## CuAgB2S2Se2 [C2], +0.8% biaxial strain in the (010) plane
HSE results
theoretical band-gap energy: 2.61 eV